First-principles data

1. BeHgMg2S4 (R3m): PBEsol effective mass of electrons 0.21 m_0
2. Br4F4PbSn3 (Cm): rVV10 effective mass of electrons 0.32 m_0
3. As4In4SZn (R3m): r2SCAN (remark: doubtful: the gap is so narrow that the bands may be inverted) effective mass of electrons 0.03 m_0
4. ordered PbSe0.8Te0.2 (Immm): rev-vdW-DF2 (remark: doubtful) effective mass of electrons 0.12 m_0
5. Ba2PdSe (R-3m): GLLB-SC (remark: doubtful) effective mass of electrons 0.37 m_0
6. AlB2GaO7Sr (R3): r2SCAN effective mass of electrons 0.55 m_0
7. SbScSeTe2 (C2/m): optB88-vdW effective mass of electrons 0.58 m_0
8. Ca2C3 (C2/m): PBEsol (remark: doubtful) effective mass of electrons 0.58 m_0
9. Al3Cl4O4V (Fmm2): BEEF-vdW (remark: doubtful) effective mass of electrons 8.38 m_0
10. Na2AgTlBr2Cl4 (P1): r2SCAN effective mass of electrons 0.55 m_0
11. AlBrO4Sb2 (P4/mmm): LDA effective mass of electrons 0.24 m_0
12. ordered KMg0.5Cd0.5Sb (P-4m2): PBEsol effective mass of electrons 0.12 m_0